Calculated properties

We ran r2SCAN+D4 on ordered Mg0.25Cd0.75S (#215) and found that its volume is 24 Å³/atom.
When MnNi5 (#65) (strained +3.38% in shear between [100] and [010]) is calculated with MACE-MPA-0 (machine-learned potential), the lowest optical phonon at the zone centre (negative if imaginary) is 158.0 cm⁻¹.
We ran DFT (PBEsol) on ZnV4GaC2 (P-6m2) and found that its bulk modulus is 182 GPa.
When AlB2N2P (I-4m2) (-1.5% uniaxial strain along [110]) is calculated with DFT (PBEsol) (remark: without LO-TO splitting), the highest zone-center phonon frequency is 943 cm-1.
When ordered Ge0.5Si0.5TiSb (#115) is calculated with WC, the density of states within about 0.2 eV of the Fermi level is 0.463 states/eV per atom.
When CaGaAsO (P63mc) (on the lattice of CaAlAsO) is calculated with DFT (r2SCAN), the lowest optical phonon at the zone centre (negative if imaginary) is 61.47 cm⁻¹.
We ran PET-OMat-S (machine-learned potential) on Al3P2As (#119) ((110)-plane biaxial strain: +0.5%) and found that its energy relative to the unstrained cell is 0.391 meV/atom and its mean in-plane stress, positive in tension is 0.582 GPa.
We ran DFT (r2SCAN) on La2AgAuIn2Ga4 (#5) ((001)-plane biaxial strain: +1.6%) and found that its density of states within about 0.2 eV of the Fermi level is 0.279 states/eV per atom and its mean in-plane stress, positive in tension is 2.144 GPa.
When MgSn5 (#65) is calculated with PET-OMat-S (machine-learned potential), the volume is 27 Å³/atom.
We ran DFT (PBEsol) on NiF3 (#167) (in the PdF3 lattice) and found that its density of states within about 0.2 eV of the Fermi level is 0.582 states/eV per atom and its largest spin moment on one atom is 0.864 μB.
We ran MACE-MPA-0 (machine-learned potential) on ZrAgAl (P-6m2) (-1.5% uniaxial strain along [0001]) and found that its energy relative to the unstrained cell is 1.237 meV/atom and its uniaxial stress, positive in tension is -1.392 GPa.
We ran hybrid DFT (HSE06) on MgB2C2 (#58) (strained +3.6% in shear between [010] and [001]) and found that its theoretical band gap is 2.3 eV.
We ran LDA+SOC on AlSeH (#1) and found that its theoretical smallest direct gap is 2.272 eV.
We ran DFT (r2SCAN) on CaAl2SeTe3 (#1) and found that its volume is 33 Å³/atom.
We ran DFT (PBEsol) on La4Pt4MgCd (C2/m) and found that its density of states within about 0.4 eV of the Fermi level is 0.673 states/eV per atom, its shear modulus (Hill average) is 29.88 GPa, its Young's modulus (Hill average) is 80.90 GPa, its highest zone-centre vibration of the computed cell is 285.9 cm⁻¹, its energy of mixing from La2Pt2Mg and La2Pt2Cd in the Immm structure is -3.662 meV/atom and its Poisson's ratio (Hill average) is 0.354.
We ran B1WC on ordered Mg0.6Zn0.4Te (#119) (in the Cd3Zn2Te5 lattice) and found that its theoretical smallest direct gap is 2.389 eV.